Calculated properties

Al2GaZn [#166]
functional: r²SCAN+rVV10, from the Fermi surface
average unscreened plasma frequency: 9.37 eV

Ag3Sc [#139]
functional: r²SCAN, from the Fermi surface
average unscreened plasma frequency: 4.64 eV

Mg5Cu12Al12 [I-43m]
functional: r²SCAN, from the Fermi surface
average unscreened plasma frequency: 3.88 eV

Sn2In3Cd [#123]
functional: r²SCAN, from the Fermi surface
average unscreened plasma frequency: 8.28 eV